{"formula": "B4 Dy1 W1", "sg": "Pbam", "xc": "DFT-r2SCAN", "K0 [GPa]": 232}